Simulation summary

| Compound | Space group | System | Method | Remark | Result |
|---|---|---|---|---|---|
| MgHgSe2 | P3m1 | Sb substituting for Se (next to 1 Hg and 3 Mg), 12.5% Sb | AM05 | doubtful: the moment doesn't fit the electron count, so bands are partly filled on this k-mesh | total spin magnetic moment of the cell 0.579 μB; max. atomic spin moment m<sub>s</sub> 0.291 μB |
| CsNaH2O2 | Pm | neutral Na vacancy, 48-atom cell | MS2 | - | total spin magnetic moment of the cell 1 μB; max. atomic spin moment m<sub>s</sub> 0.295 μB |
| Cs<sub>2</sub>NiO<sub>2</sub> | I4/mmm, #139 | lithium-on-nickel substitution, 1 in 5 | PBEsol | - | total spin magnetic moment of the cell 7 μB; max. atomic spin moment m<sub>s</sub> 1.132 μB |
| RbKAl$_2$F$_8$ | Cmmm | neutral Al vacancy (V$_{Al}$), 24-atom cell | PBEsol | - | total spin magnetic moment of the cell 1 μB; max. atomic spin moment m<sub>s</sub> 0.410 μB |
| Al4HfTiO10 | Amm2 | N substituting for O (next to 2 Al and 2 Hf), 5% N | WC | - | total spin magnetic moment of the cell 1 μB; max. atomic spin moment m<sub>s</sub> 0.240 μB |
| α-MgCl2 | R-3m | Se substituting for Cl, under +2% of biaxial strain in the (0001) plane, 12.5% Se | PBE+D3(BJ) | - | total spin magnetic moment of the cell 1 μB; max. atomic spin moment m<sub>s</sub> 0.471 μB |
| GeN<sub>8</sub>Si<sub>5</sub> | R-3m, #166 | indium-on-silicon substitution (4-fold site), 1 in 20 | PBE | - | total spin magnetic moment of the cell 0.948 μB; max. atomic spin moment m<sub>s</sub> 0.062 μB |
| KPd2O3 | R-3m | neutral K vacancy, 24-atom cell | PW91 | doubtful: the moment doesn't fit the electron count, so bands are partly filled on this k-mesh | total spin magnetic moment of the cell 0.500 μB; max. atomic spin moment m<sub>s</sub> 0.071 μB |
| La<sub>2</sub>O<sub>7</sub>Ti<sub>2</sub> | Cmc2<sub>1</sub>, #36 | neutral interstitial fluorine atom, 44-atom cell | r²SCAN+D3(BJ)-ATM | - | total spin magnetic moment of the cell 1 μB; max. atomic spin moment m<sub>s</sub> 0.504 μB |
| ClFeO<sub>3</sub>Sr<sub>2</sub> | P4/nmm, #129 | nitrogen-on-oxygen substitution (next to 2 Fe), 8.33% N | PBE | - | total spin magnetic moment of the cell 17.17 μB; max. atomic spin moment m<sub>s</sub> 3.596 μB |
| Al<sub>3</sub>InO<sub>6</sub> | R3, #146 | neutral indium-site vacancy, 40-atom cell | PBEsol | - | total spin magnetic moment of the cell 2.999 μB; max. atomic spin moment m<sub>s</sub> 0.406 μB |
| Cu<sub>2</sub>GaO<sub>4</sub>Sc | P-3m1, #164 | neutral gallium-site vacancy, 32-atom cell | PBEsol | - | total spin magnetic moment of the cell 3 μB; max. atomic spin moment m<sub>s</sub> 0.214 μB |
| CdS<sub>2</sub>Zn | R3m, #160 | gold-on-zinc substitution, 1 in 7 | PBEsol | doubtful: the moment doesn't fit the electron count, so bands are partly filled on this k-mesh | total spin magnetic moment of the cell 0.822 μB; max. atomic spin moment m<sub>s</sub> 0.198 μB |
| LaTeCl | Pnma | neutral La vacancy, 24-atom cell | revPBE+D3(BJ) | doubtful | total spin magnetic moment of the cell 1.091 μB |
| Cd<sub>3</sub>MgS<sub>6</sub>Zn<sub>2</sub> | P3m1, #156 | lithium-on-cadmium substitution (site 2 of 3), 1 in 9 | PBE | doubtful | total spin magnetic moment of the cell 0.232 μB; max. atomic spin moment m<sub>s</sub> 0.029 μB |
| In<sub>2</sub>S<sub>4</sub>Zn | I4<sub>1</sub>/amd, #141 | lithium-on-zinc substitution, 1 in 4 | PBEsol | doubtful: the moment doesn't fit the electron count, so bands are partly filled on this k-mesh | total spin magnetic moment of the cell 0.772 μB; max. atomic spin moment m<sub>s</sub> 0.041 μB |
| HfS<sub>3</sub>SeTi | P3m1, #156 | neutral selenium-site vacancy, 24-atom cell | PBE+D3(BJ) | doubtful: the moment doesn't fit the electron count, so bands are partly filled on this k-mesh | total spin magnetic moment of the cell 1.126 μB; max. atomic spin moment m<sub>s</sub> 0.144 μB |
| Al<sub>2</sub>GaInN<sub>4</sub> | P-42m, #111 | neutral nitrogen self-interstitial, 32-atom cell | PBEsol | - | total spin magnetic moment of the cell 1 μB; max. atomic spin moment m<sub>s</sub> 0.224 μB |
| O<sub>6</sub>Si<sub>2</sub>Ti | C222, #21 | neutral interstitial fluorine atom, 36-atom cell | PBE | - | total spin magnetic moment of the cell 1 μB; max. atomic spin moment m<sub>s</sub> 0.225 μB |
| AlO<sub>3</sub>Sc | R3c, #161 | titanium-on-scandium substitution, 1 in 8 | PBEsol | - | total spin magnetic moment of the cell 1 μB; max. atomic spin moment m<sub>s</sub> 0.828 μB |
| CrLi<sub>2</sub>O<sub>4</sub> | Cmcm, #63 | neutral lithium-site vacancy (6-fold site), 28-atom cell | PBEsol | doubtful: the moment doesn't fit the electron count, so bands are partly filled on this k-mesh | total spin magnetic moment of the cell 0.775 μB; max. atomic spin moment m<sub>s</sub> 0.105 μB |
| BrCsF<sub>4</sub> | Immm, #71 | neutral bromine-site vacancy (site 1 of 2), 24-atom cell | PBEsol | doubtful: the moment doesn't fit the electron count, so bands are partly filled on this k-mesh | total spin magnetic moment of the cell 2.272 μB; max. atomic spin moment m<sub>s</sub> 0.533 μB |
| HfZrS4 | P-3m1 | Nb substituting for Zr, 1 in 9 | r²SCAN+rVV10 | doubtful | total spin magnetic moment of the cell 1 μB |
| Co<sub>2</sub>MgO<sub>4</sub> | Fd-3m, #227 | neutral cobalt-site vacancy, 28-atom cell | PBEsol | - | total spin magnetic moment of the cell 2.998 μB; max. atomic spin moment m<sub>s</sub> 0.409 μB |